Within HISS, interstitial O near the interface of SiO2 on 4H-SiC(11-20) (0.6 Å into the amorphous SiO2 from interface 1, bonded to 2 Si at charge +2, bonded to 2 Si at charge -2) (remark: one site in one model; a metastable level in HSE06; its rebonding leaves an atom further out short of a bond; the defect moves or rebonds away from this site; its depth differs with its charge; the same calculation in HSE06 missed its lab check) is found to have a 0/-1 trap level above the valence band edge of 4H-SiC of 3.12 eV.